Task: estimate the PBEsol ΔSCF on r2SCAN+rVV10 geometries result for a C atom (in C9H24HfN3; bonded to 3 H and C; one of 3 alike) of the adsorbed product of the step O-H* + Hf(NEtMe)4 → O-Hf(NEtMe)3* + HNEtMe on low-cristobalite SiO₂ (101) facet terminated by single silanols at 4.9/nm² (coverage 0.61 per nm²) (remark: not checked against measurements; the product may have lower forms).
Answer: C 1s BE shift referenced to C attached to 3 H and one C in TEMAHf vapor -0.23 eV

Task: estimate the PBEsol ΔSCF on r2SCAN+rVV10 geometries result for a C atom (in C5H7CuO2; bonded to 3 H and C; C-C 1.50 Å) of the adsorbed product of the step Cu(acac)2 → Cu(acac)* + acac* on clean Ru(0001) surface (coverage 0.99 per nm²) (remark: not checked against measurements; the product may have lower forms).
Answer: ΔEB(C 1s) relative to C bound to 4 H in CH₄(g), with the adsorbate-free work function φ added to the Fermi-referenced EB -0.79 eV